amorphous InGaZnO4 (cooled at 270 K/ps), O atom (bonded to 2 In, 1 Ga and 1 Zn; to 2 In and 1 Zn without the defect; 3.31 Å from the defect) at interstitial H (charge -1; as a hydroxyl; nearest metals Zn at 2.4 Å, Zn at 2.4 Å, In at 2.5 Å, Ga at 2.6 Å and In at 2.6 Å) / HSE06 on r²SCAN geometries (remark: such values missed their lab check; a learned potential made the glass; metals trap two of the electrons, and in HSE06 such forms are almost never as stable as charge +1) / ¹⁷O quadrupole coupling constant (C_Q): -1.17 MHz